DFT results

Compound	Space group	Method	Result
Sr3Pt2In3	C2/m, monoclinic	r2SCAN	resistivity × MFP, worst axis 30.5 ×10⁻¹⁶ Ω m²
LaAuAl	Imm2, orthorhombic	r2SCAN	mean ε2 over 800–2500 nm (interband only, no Drude term) 35
La10Sn3Sb3	P-62m, hexagonal	r2SCAN	La–Sb nearest-neighbor distance 3.25 Å; La–Sn nearest-neighbor distance 3.27 Å; shortest La–La distance 3.37 Å
Tl3Y2SbSe6	C2/m, monoclinic	r2SCAN+rVV10 shifted to the HSE06 gap	index of refraction at 46° to the a-axis for a wavelength of 589 nm 3.89; refractive index nb at 589 nm 4.00; n(589 nm) at 29° from c 4.28
Ta2V3Mo	R-3m, rhombohedral	r2SCAN	unscreened intraband plasma energy 3.36 eV; lowest unscreened intraband plasma energy over electric-field directions 3.11 eV; energy of the lowest plasmon mode 21.22 eV; solar-weighted absorptance of an optically thick sample 39 %; fraction of daylight transmitted by a 10-nm-thick film 11 %; spectral width of the hyperbolic regime 0.00 eV
C10H8CoN2O6V2	P-1	r2SCAN+rVV10	cell volume per atom 11 A^3/atom
Hf2AlB6	P6/mmm, hexagonal	r2SCAN	reflectivity at 450 nm 42 %; reflectivity at 550 nm 47 %; reflectivity at 633 nm 49 %; reflectivity at 650 nm 49 %
Mg5In2Si2	Cmce, orthorhombic	r2SCAN	Vzz at the In nucleus -12.4 ×10²¹ V/m²; EFG asymmetry parameter η at the In site 0.46; size of the In NMR quadrupolar coupling CQ 232 MHz; maximum indium nuclear quadrupole resonance (NQR) frequency 38.0 MHz; Vzz at the Si nucleus -0.79 ×10²¹ V/m²; EFG asymmetry parameter η at the Si site 0.00
C12H17Cl2NO4	P-1, triclinic	r2SCAN+rVV10	average electron effective mass 6.60 m_0
Tl3BiS3	P2_1/m, monoclinic	r2SCAN+rVV10 shifted to the HSE06 gap	n∞ 3.36; high-frequency relative permittivity 11.3; n(589 nm) 4.16; optical anisotropy Δn in the long-wavelength limit 0.027; Δn at 589 nm 0.202; E_onset (direct absorption, α = 1/μm) 1.38 eV
NaTlV2Cl8	R-3, rhombohedral	r2SCAN+U+rVV10	cell volume per atom 27 A^3/atom
RaYAgSe3	Cmcm, orthorhombic	r2SCAN+rVV10	theoretical band-gap energy 1.7 eV
K2AgSb	Cmcm, orthorhombic	HSE06	theoretical minimum direct band gap 1.95 eV; theoretical fundamental gap including spin–orbit effects 1.67 eV; theoretical spin-orbit-corrected direct band-gap energy 1.91 eV
YCrFe11	Imm2, orthorhombic	r2SCAN	elastic constant C11 242 GPa; elastic constant C12 77.7 GPa; elastic constant C13 83.3 GPa; elastic constant C22 236 GPa; elastic constant C23 79.4 GPa; elastic constant C33 269 GPa
Ag2PoS3	Cc, monoclinic	r2SCAN	mean atoms-in-molecules (AIM) charge on Ag 0.46 e; mean atoms-in-molecules (AIM) charge on Po 1.37 e; mean atoms-in-molecules (AIM) charge on S -0.76 e
BaSb	P-62m	r2SCAN+rVV10	K/μ 2.04; longitudinal sound velocity 3.22 km/s; speed of sound (transverse waves) 1.75 km/s; mean sound velocity vm 1.95 km/s; Debye characteristic temperature 166 K; κph,min 0.31 W/m-K